First-principles data

r²SCAN run on Y3CuAl3Ge2 (P31m, trigonal), neutral V_Al, periodic cell with 27 atoms finished: mean outward shift of the defect site's first shell of neighbours = 0.062 Å, largest shift of a host atom = 0.128 Å
GGA-PBEsol run on SnGeSb3O10 (C2, monoclinic) finished: formation energy = -1.44 eV per atom
HSE run on YScIrNi (F-43m, cubic), neutral Ir_Ni, pure-element reservoirs, 32-atom supercell (remark: doubtful: it includes the strain energy of another functional's geometry) finished: formation energy = -1.02 eV
GGA-PBEsol run on Mg3Co4Si4 (I-43m, cubic), Cd_Mg, sublattice concentration 1/12 finished: substitution energy = 0.80 eV
GGA-PBEsol run on Zr4VCN4 (I4mm, tetragonal) finished: elastic constant C13 = 108.1 GPa, elastic constant C33 = 549.0 GPa, elastic constant C44 = 129.6 GPa, largest spin moment on one atom = 0.282 μB, Poisson's ratio (Hill average) = 0.240, longitudinal speed of sound in a polycrystal = 8.121 km/s
r²SCAN run on MnAg3Se4 (I-42m, tetragonal), Mo_Mn, sublattice concentration 1/4 finished: lattice constant a = 5.971 Å, lattice constant c = 11.42 Å, mean distance from the doped site to its 4 nearest neighbours = 2.345 Å, change in volume per atom = 1.127 %
GGA-PBEsol run on Co2Pt, (001) film, about 11 Å thick, with Rh for the outermost Co finished: work function = 5.30 eV
r²SCAN run on Mg3MnO4 (I4/mmm), (100) surface, 10.6 Å film (remark: not the ground state) finished: ionization potential = 2.10 eV
r²SCAN run on Sr2HgAsSb (Cmc21, orthorhombic), (010) surface plane, 16.7 Å thick layer finished: surface energy = 0.70 J/m²
GGA-PBEsol run on YbCu2 (P63/mmc), neutral Yb vacancy, 36-atom cell, Yb-rich finished: formation energy = 1.40 eV
r²SCAN+SOC run on ScHfSb (P4/nmm, tetragonal), W_Sc, sublattice concentration 1/8 finished: density of states within about 0.4 eV of the Fermi level = 0.729 states/eV per atom
GGA-PBEsol run on φ-Mn3Al10, As_Al (12-fold site), sublattice concentration 1/20 finished: lattice constant a = 7.468 Å, lattice constant c = 7.628 Å, mean distance from the doped site to its 12 nearest neighbours = 2.553 Å, change in volume per atom = -0.801 %